Calculated properties

Within AM05, FeCoPd$_{2}$As$_{2}$ (space group P$\bar{4}$m2) is found to have a net magnetic moment of 0.13 μB per atom.
U$_{2}$O$_{2}$Te(101) surface (space group I4/mmm) (thickness t = 3.7 Å) was studied in PBEsol+SOC, where its net magnetic moment equals 1.04 μB per atom.
NaCl-type NpS(001) surface (thickness t = 8.1 Å) was studied in PBEsol+SOC, where its net magnetic moment equals 1.73 μB per atom.
PuOsB$_{4}$(010) surface (space group Cmmm) (thickness t = 4.7 Å) was studied in PBEsol (remark: not the ground state), where its net magnetic moment equals 0.66 μB per atom.
A 2D sheet of Mg$_{2}$MnCl$_{6}$ (space group C2/m) (1-layer slab) was studied in HISS, where its net magnetic moment equals 0.56 μB per atom.
Within PBEsol, MnCoPt$_{2}$Ni$_{2}$(001) surface (space group P2/m) (thickness t = 12.7 Å) is found to have a net magnetic moment of 1.18 μB per atom.
Within HSE06, CsCrTe$_{2}$(11$\bar{2}$0) surface (space group R$\bar{3}$m) (thickness t = 8.3 Å) is found to have a net magnetic moment of 0.75 μB per atom.
Fe$_{2}$Zr$_{3}$Si$_{4}$(010) surface (space group C2/m) (thickness t = 5.8 Å) was studied in LDA, where its net magnetic moment equals 0.36 μB per atom.
Within HSE06, BaCuCrTe$_{3}$ (space group P2$_{1}$/m) is found to have a net magnetic moment of 0.50 μB per atom.
Within mBEEF, PuMn2Si2 (space group I4/mmm) (remark: doubtful) is found to have a net magnetic moment of 0.18 μB per atom.
SrRh$_{2}$O$_{6}$(11$\bar{2}$0) surface (space group P$\bar{3}$1m) (thickness t = 5.2 Å) was studied in r2SCAN, where its net magnetic moment equals 0.00 μB per atom.
Within HSE06, Ti2WCo3Ge3 (space group Amm2) is found to have a net magnetic moment of 0.33 μB per atom.
Within PBEsol, Mn$_{4}$Co$_{3}$Ni(110) surface (space group P4/mmm) (thickness t = 4.0 Å) is found to have a net magnetic moment of 1.98 μB per atom.
A (0001) thin film of Fe$_{2}$Al (≈10-Å-thick layer, film plane {111} in the underlying cubic frame) was studied in PBEsol, where its net magnetic moment equals 1.42 μB per atom.
Within PBEsol, CrB-type MnB(001) surface (thickness t = 13.2 Å) is found to have a net magnetic moment of 0.91 μB per atom.
The (110) surface of ZrTi2V2N5 (space group I4/mmm) (6.4 Å film) was studied in r2SCAN+rVV10, where its net magnetic moment equals 0.33 μB per atom.
Within optPBE-vdW, Y5Ir2O12 (space group C2/m) is found to have a net magnetic moment of 0.03 μB per atom.
Within LDA+U, the (110) surface of TmAuSn (space group F-43m) (4.7 Å film) is found to have a net magnetic moment of 0.35 μB per atom.
A sheet of 2H-VSe2 (space group P63/mmc) (2 layers) was studied in rVV10, where its net magnetic moment equals 0.32 μB per atom.
FePdNi$_{2}$Pt (space group P1) was studied in r2SCAN, where its net magnetic moment equals 1.07 μB per atom.
Within r2SCAN, a (100) film of Mn2Ga5 (about 9 Å thick, with Sn for the outermost Ga) is found to have a net magnetic moment of 0.91 μB per atom.
Within HSE06, a (10$\bar{1}$0) thin film of GdPt$_{2}$In (~8 Å thick) is found to have a net magnetic moment of 1.84 μB per atom.
Co$_{2}$PtPd(100) surface (space group P4/nmm) (thickness t = 5.3 Å) was studied in HSE06, where its net magnetic moment equals 1.28 μB per atom.
Within LDA, ScTiCo$_{2}$(110) surface (space group P4/mmm) (thickness t = 4.2 Å) is found to have a net magnetic moment of 0.00 μB per atom.